First-principles data

crystal  case  theory  remark  EB(In 3d) − ⟨EB(In 3d, defect-free film)⟩ [eV]
reduced-density amorphous InGaZnO4 (ρ = 5.24 g cm⁻³)  In atom (with a share of the trapped electrons; neighbours O at 2.13, 2.14, 2.21 and 2.24 Å; nearest metal In at 2.81 Å; 1.72 Å from the defect) at an O vacancy (charge 0; the missing O was bonded to 2 In and 1 Ga; nearest metals In at 1.7 Å, In at 1.8 Å, Ga at 2.2 Å, Ga at 2.9 Å and In at 3.4 Å)  r²SCAN ΔSCF  not checked against measurements; a learned potential made the glass  -0.63